First-principles data

Crystal, Symmetry, Case, Functional, Remark, Result
BaNCOI, "Pnma, No. 62", "(0 0 1) surface plane, 17.7 Å slab", HSE12s, -, electron affinity 1.44 eV
ordered Hf₀.₈Zr₀.₂Se₂, "C2/m, No. 12", "2D sheet, 2 layers thick", LDA, -, ionization potential 5.74 eV
ScGeBiTe₄, "R3m, No. 160", "2D sheet, 1L", SCAN, doubtful, ionization potential 5.98 eV
TiSnTe4, Cmc21, -, PET-OMAD-S (machine-learned potential), doubtful: it includes the strain energy of another functional's geometry, formation energy -0.40 eV per atom